First-principles data

diamond cubic Si (Fd-3m), B on Si's site next to Pt on Si's site, charge 0, Cs but nearly C3v symmetry, local vibrational mode: the highest of 2, mainly a stretch of Si-B by HSE06 at r2SCAN's lattice → harmonic vibrational frequency (64-site supercell, single k-point) 656 cm-1
α-quartz SiO2, (C_Si + Ge_Si) complex, charge 0, C1 symmetry, local vibrational mode: the 3rd highest of 5, in a phonon gap by PBEsol at r2SCAN's lattice (remark: its lab check passed, but had no case like this) → harmonic wavenumber ν̃ 947 cm-1
β-Si3N4(0001) functionalized with NH2 at 6.0/nm² and NH at 6.0/nm², band of the rock of NH2 bonded to two Si (one mode per cell) at the reacting site before the step N-MoF5* + N2H4 → N-MoF4(NHNH2)* + HF (earlier: MoF6 binds at N-H and loses F as HF; one surface proton had also moved), slab model with a cell area of 1.5 nm² by r2SCAN+rVV10 (remark: such values missed their lab check in r2SCAN+rVV10; less sure, as it couples to atoms that were held) → band position (harmonic approximation) 774 cm-1